{"formula": "Ba3NpTi2O9", "sg": "P-3m1, No. 164", "xc": "r2SCAN+U", "Ba 5p PDOS per atom integrated over occupied states": 5.9, "occupied Ba 5p band center relative to the valence band maximum [eV]": -11.86, "Np 6d PDOS per atom integrated over occupied states": 1.5, "occupied Np 6d band center relative to the valence band maximum [eV]": -4.01, "Np 5f PDOS per atom integrated over occupied states": 3.8, "occupied Np 5f band center relative to the valence band maximum [eV]": -1.01}
{"formula": "MnRh14Cu", "sg": "P4/mmm, No. 123", "xc": "DFT-r2SCAN", "Mn 3d PDOS per atom integrated over occupied states": 5.5, "occupied Mn 3d band center relative to the Fermi level [eV]": -2.95, "Rh 4d PDOS per atom integrated over occupied states": 8.2, "occupied Rh 4d band center relative to the Fermi level [eV]": -3.00, "Cu 3d PDOS per atom integrated over occupied states": 9.7, "occupied Cu 3d band center relative to the Fermi level [eV]": -2.65}